Simulation summary

LiGeSi2As3 (space group #12) | r²SCAN+rVV10 | E_f -0.22 eV/atom
LiGaSiO4 (space group #74) | HSE | theoretical band gap 6.19 eV
TiVSb4 (space group #124), non-spin-polarized | r²SCAN | theoretical density 7.75 g cm⁻³ | E_coh 3.46 eV/atom | N(EF) 0.661 per eV per atom
Pt5Hg3 (space group #123) | r²SCAN (remark: the magnetic order is undecided) | net magnetization 0.03 Bohr magnetons per atom
Ruddlesden-Popper Ba2SnO4 (space group I4/mmm), start: r²SCAN | GW (G₀W₀@r²SCAN) | theoretical band gap 4.79 eV
Mg3TeO6 (space group #148) | r²SCAN | E_f -2.37 eV/atom
HfIrZn2 (space group #225) | r²SCAN | theoretical density 13.92 g cm⁻³ | decomposition energy (negative if stable) 197 meV per atom | E_coh 4.55 eV/atom | N(EF) 0.30 per eV per atom
GaSCl (space group #158) | r²SCAN+D4 | theoretical density 3.13 g cm⁻³ | decomposition energy (negative if stable) 10 meV per atom
Ti15SiO32 (space group P1) | r²SCAN+U | mean atomic volume 11.3 A^3/atom
La2HfTe4S (space group #55) | r²SCAN+rVV10 | theoretical density 7.06 g cm⁻³ | decomposition energy (negative if stable) 39 meV per atom | E_coh 5.19 eV/atom | N(EF) 0.04 per eV per atom
NaMgAlB26C6N20 (space group #143) | r²SCAN | bulk modulus 119 GPa
CoSiTe (space group P21/c) | r²SCAN+rVV10 | E_f -0.17 eV/atom
Hf5Ge3 (space group P63/mcm), (10-10) surface | r²SCAN | surface energy 1.90 J m⁻²
BeSi4O9 (space group #5) | HSE | theoretical band gap 7.68 eV
Hf3TiO2N4 (space group #73) | r²SCAN | modulus of rigidity 111 GPa | E 285 GPa
Nb4C2SeCl2 (space group R3m), (0001) surface | r²SCAN+rVV10 | workfunction 4.31 eV